Ru(0001) with 1 ML of H in fcc sites, surface Ru atom (bonded to 2 H and 9 Ru; level with the adsorbate-free surface's top heavy atom) beside reacted SiH2(NHtBu)2 (turned into C8H23N2Si (with H from the slab, on Ru)), at a coverage of 0.63/nm² by r2SCAN ΔSCF on r2SCAN+rVV10 geometries (remark: its lab check passed, but had no case like this; other products may be lower) → Ru 3d5/2 BE (vs. EF, one-point calibration to experiment) 279.65 eV, XPS chemical shift of Ru 3d5/2 from the substrate component -0.35 eV, Ru 3d5/2 BE shift from the substrate line (initial-state part only) -0.27 eV, relaxation contribution to the Ru 3d5/2 chemical shift with respect to the substrate peak -0.08 eV